Simulation summary

Within DFT (PBEsol), rhombohedral Ca<sub>2</sub>Ag<sub>3</sub>Sn (R-3m) (remark: without LO-TO splitting) is found to have a top optical phonon of 195 cm⁻¹.

Mg2Cd3S4Se (Imm2) (+1.5% biaxial strain in the (001) plane, other dimensions held) was studied in PET-OMAD-S (machine-learned potential), where its energy relative to the unstrained cell equals 3.987 meV/atom and its mean in-plane stress, positive in tension equals 1.691 GPa.

AuCu (Pm-3m) was studied in DFT-LDA (remark: doubtful: it includes the strain energy of another functional's geometry), where its energy relative to the I41/amd structure equals -20.42 meV/atom.

hexagonal CrN<sub>2</sub> (P-6m2) was studied in BEEF-vdW, where its lowest optical phonon at the zone centre (negative if imaginary) equals 599.6 cm⁻¹.

Within DFT (PBEsol), orthorhombic Y<sub>5</sub>SbAs<sub>4</sub> (Immm) is found to have a volume of 25 Å³ per atom.

In3GaAs4 (Pmm2) was studied in PET-MAD-S 1.6 (machine-learned potential), where its volume equals 27 Å³ per atom.

rhombohedral YZnNS (R-3m) was studied in HSE06+D3(BJ), where its energy of formation equals -1.1 eV per atom.

Within DFT (PBEsol), In2Au3Sb5 (R3m) is found to have an energy of formation of 0.1 eV per atom.